Simulation summary

* Mg4NiO5(100) slab (No. 12), 4.3 Å film: r2SCAN+rVV10 (remark: doubtful) net magnetization 0.19 μB/atom
* Mo2AsP2 (No. 8): DFT (LDA) DOS within ~0.4 eV of E_F 0.253 states/eV per atom
* CuB2C8N8, sheet: DFT (LDA) maximum spin magnetic moment on a single atom 0.649 μ_B
* YTi2Ga2 (No. 139): DFT-HSE06 computed electronic band gap 0.00 eV
* Pd3Au3Ag3In5Sn (No. 146): r2SCAN+SOC computed electronic band gap 0.00 eV
* KZrF5(001) slab (No. 71), 9.1 Å film: DFT (LDA) (remark: doubtful: it includes the strain energy of another functional's geometry) E_surf 0.23 J/m²
* CsRbAuP(010) slab (No. 40), 19.0 Å film: MS-B86bl computed electronic band gap 0.00 eV
* MgCoCrS4 (No. 74): TM maximum spin magnetic moment on a single atom 2.871 μ_B